Simulation summary

Compound; Space group; System; Functional; Remark; Result
WSi2; P6/mmm; -; DFT-LDA; -; DOS within ~0.2 eV of EF 0.414 states/eV per atom
Cu3Te2; P4mm; -; DFT (PBE); -; DOS within ~0.2 eV of EF 0.385 states/eV per atom
AgAl3; P4/mmm; (001) in-plane biaxial strain of -1%; DFT (PBEsol); -; "DOS within ~0.2 eV of EF 0.347 states/eV per atom; mean biaxial stress (tension positive) -1.966 GPa"
Mn3Ru3Sn2; P4mm; -; r2SCAN meta-GGA; -; "DOS within ~0.2 eV of EF 0.825 states/eV per atom; degree of spin polarisation around EF -14.46 %; max. atomic spin moment ms 3.353 μB"
Sc2Ni2SnSe; R3m; -; DFT (PBE); doubtful; DOS within ~0.2 eV of EF 0.095 states/eV per atom
SnSi2; P-3m1; -; r2SCAN meta-GGA; -; DOS within ~0.2 eV of EF 0.275 states/eV per atom
RuPt2Ni; P4/mmm; uniaxial strain ∥ [110]: -3.6%; DFT (PBEsol); -; "DOS within ~0.2 eV of EF 1.468 states/eV per atom; total energy per atom referenced to zero strain 26.85 meV atom⁻¹; uniaxial stress σ (positive in tension) -18.45 GPa"
WCrO6; P4/mmm; lattice parameters set to WMoO6 values; DFT (PBE); doubtful; "DOS within ~0.2 eV of EF 0.503 states/eV per atom; max. atomic spin moment ms 0.000 μB"
Sn3SiC2; P3m1; at 3 GPa; DFT (PBEsol); -; DOS within ~0.2 eV of EF 0.342 states/eV per atom
Ti2Nb2VN5; R3m; +1.5% (0001) biaxial strain, out-of-plane dimension fixed; DFT-LDA; -; "DOS within ~0.2 eV of EF 0.498 states/eV per atom; total energy per atom referenced to zero strain 9.474 meV atom⁻¹; mean biaxial stress (tension positive) 10.61 GPa"
Nb3Ir3SnGeSi2; Pm; -; r2SCAN meta-GGA; -; DOS within ~0.2 eV of EF 0.576 states/eV per atom
PtFe3; P4/mmm; lattice parameters set to MnFe3 values; DFT (PBE); doubtful; DOS within ~0.2 eV of EF 0.911 states/eV per atom
A15 V3Ge; Pm-3n; -; DFT (PBEsol); -; DOS within ~0.2 eV of EF 1.495 states/eV per atom
CoNiGeSi; Pmn2_1; -; r2SCAN meta-GGA; -; DOS within ~0.2 eV of EF 0.324 states/eV per atom
NiSi2; Fm-3m; +1.5% biaxial strain in the (001) plane, other dimensions held; r2SCAN meta-GGA; -; "DOS within ~0.2 eV of EF 0.276 states/eV per atom; Fermi-surface average of vF 6.897 10⁵ m/s; total energy per atom referenced to zero strain 5.913 meV atom⁻¹; mean biaxial stress (tension positive) 4.645 GPa"
PbBe2Ge2; P4/nmm; -; DFT-LDA; doubtful: the k-mesh, or the interpolation on it, may be too coarse; DOS within ~0.2 eV of EF 0.218 states/eV per atom